{"compound": "Sr2Pt", "space_group": "R-3m, rhombohedral", "method": "DFT-HSE06", "electronic density of states near the Fermi level (within about 0.2 eV) [states/eV per atom]": 0.298, "average band velocity magnitude at E_F [10⁵ m/s]": 4.590}
{"compound": "Ca2Pt2GaSn3", "space_group": "Cm", "system": "at 0.5 GPa", "method": "DFT-HSE06", "electronic density of states near the Fermi level (within about 0.2 eV) [states/eV per atom]": 0.281}
{"compound": "FeIr6Cu", "space_group": "P4/mmm, tetragonal", "method": "DFT-HSE06", "electronic density of states near the Fermi level (within about 0.2 eV) [states/eV per atom]": 0.638, "spin polarization ratio near the Fermi energy [%]": -22.00, "maximum spin magnetic moment on a single atom [μB]": 3.615}
{"compound": "Ni3Li", "space_group": "I4/mmm, tetragonal", "method": "BEEF-vdW", "electronic density of states near the Fermi level (within about 0.2 eV) [states/eV per atom]": 0.876, "spin polarization ratio near the Fermi energy [%]": -59.65, "maximum spin magnetic moment on a single atom [μB]": 0.519}
{"compound": "Sc2Ti2PSb", "space_group": "I4mm, tetragonal", "method": "BLYP", "electronic density of states near the Fermi level (within about 0.2 eV) [states/eV per atom]": 1.111}
{"compound": "Ba2IrO6", "space_group": "Fm-3m", "method": "DFT-HSE06", "electronic density of states near the Fermi level (within about 0.2 eV) [states/eV per atom]": 0.534}
{"compound": "CaTcF6", "space_group": "R-3, rhombohedral", "method": "DFT (LDA)", "remark": "doubtful: the average over energy may be far from the value at the Fermi level itself, and can even change the other way", "electronic density of states near the Fermi level (within about 0.2 eV) [states/eV per atom]": 1.864}
{"compound": "AlPd2Cu", "space_group": "P4/mmm", "method": "DFT-HSE06", "electronic density of states near the Fermi level (within about 0.2 eV) [states/eV per atom]": 0.178, "average band velocity magnitude at E_F [10⁵ m/s]": 7.224, "arithmetic mean of the Voigt and Reuss shear moduli [GPa]": 63.56, "aggregate Young's modulus Y (VRH) [GPa]": 168.6, "elastic constant C11 [GPa]": 233.5, "elastic constant C12 [GPa]": 106.8}
{"compound": "Au4Ni3", "space_group": "Cm", "method": "DFT-r2SCAN", "electronic density of states near the Fermi level (within about 0.2 eV) [states/eV per atom]": 0.771, "spin polarization ratio near the Fermi energy [%]": -58.86, "maximum spin magnetic moment on a single atom [μB]": 0.657}
{"compound": "HfPd2Al", "space_group": "P63/mmc, hexagonal", "method": "AM05", "electronic density of states near the Fermi level (within about 0.2 eV) [states/eV per atom]": 0.557}
{"compound": "Zr4CdC2As", "space_group": "P-6m2, hexagonal", "method": "vdW-DF3-opt2", "electronic density of states near the Fermi level (within about 0.2 eV) [states/eV per atom]": 0.626}
{"compound": "MnPtCo4", "space_group": "Cmmm, orthorhombic", "method": "DFT-HSE06", "electronic density of states near the Fermi level (within about 0.2 eV) [states/eV per atom]": 0.261, "spin polarization ratio near the Fermi energy [%]": -35.71, "maximum spin magnetic moment on a single atom [μB]": 4.126}
{"compound": "Au3Cu7", "space_group": "C2/m, monoclinic", "system": "+2.4% uniaxial deformation along [100], cell otherwise fixed", "method": "DFT-HSE06", "electronic density of states near the Fermi level (within about 0.2 eV) [states/eV per atom]": 0.223}
{"compound": "Hf3IrPdIn3", "space_group": "P-6, hexagonal", "method": "LDA (VWN)", "electronic density of states near the Fermi level (within about 0.2 eV) [states/eV per atom]": 0.410}
{"compound": "YCo2Zn", "space_group": "Pmma, orthorhombic", "method": "PBEsol+SOC", "electronic density of states near the Fermi level (within about 0.2 eV) [states/eV per atom]": 1.172, "maximum spin magnetic moment on a single atom [μB]": 1.472, "maximum magnitude of the site-projected orbital moment [μB]": 0.105}
{"compound": "WRh2Co", "space_group": "Ama2", "method": "DFT-HSE06", "electronic density of states near the Fermi level (within about 0.2 eV) [states/eV per atom]": 0.403, "spin polarization ratio near the Fermi energy [%]": 30.90, "maximum spin magnetic moment on a single atom [μB]": 2.022}
{"compound": "YRh2Zn3", "space_group": "P6/mmm, hexagonal", "method": "OFR2", "electronic density of states near the Fermi level (within about 0.2 eV) [states/eV per atom]": 0.585}
{"compound": "Ti2WAl2", "space_group": "C2/m, monoclinic", "system": "pressurized to 5 GPa", "method": "r2SCAN+SOC", "electronic density of states near the Fermi level (within about 0.2 eV) [states/eV per atom]": 0.644}
{"compound": "AgAuCu3In", "space_group": "P3m1", "method": "HSEsol", "electronic density of states near the Fermi level (within about 0.2 eV) [states/eV per atom]": 0.232}
{"compound": "Co4Pt5Cd", "space_group": "P4/mmm, tetragonal", "system": "using the Co4Pt5Zn cell parameters", "method": "DFT-HSE06", "electronic density of states near the Fermi level (within about 0.2 eV) [states/eV per atom]": 0.353, "spin polarization ratio near the Fermi energy [%]": -37.62, "maximum spin magnetic moment on a single atom [μB]": 2.353}
{"compound": "Lu2ZnSi", "space_group": "P4/mmm, tetragonal", "method": "rVV10+U", "remark": "doubtful", "electronic density of states near the Fermi level (within about 0.2 eV) [states/eV per atom]": 0.468}
{"compound": "Sc5Bi4Te", "space_group": "I4/mmm", "system": "on the lattice of Sc5Bi4Se", "method": "DFT-r2SCAN", "electronic density of states near the Fermi level (within about 0.2 eV) [states/eV per atom]": 0.287}
{"compound": "Nb2MoAl", "space_group": "Fm-3m, cubic", "method": "SOGGA11", "electronic density of states near the Fermi level (within about 0.2 eV) [states/eV per atom]": 1.093, "average band velocity magnitude at E_F [10⁵ m/s]": 2.955, "elastic constant C11 [GPa]": 148.0, "elastic constant C12 [GPa]": 174.1, "elastic constant C44 [GPa]": 41.25}
{"compound": "TaTiNb5Pd", "space_group": "Immm, orthorhombic", "system": "+2.4% uniaxial deformation along [100]", "method": "BEEF-vdW", "electronic density of states near the Fermi level (within about 0.2 eV) [states/eV per atom]": 1.392, "strain energy per atom [meV per atom]": 3.531, "stress along the uniaxial loading direction (positive for tension) [GPa]": 2.588}